1. BaLaPt2Zn2 [No. 164]: hybrid DFT (HSE06) (remark: doubtful) density of states within about 0.2 eV of the Fermi energy 0.587 states/eV per atom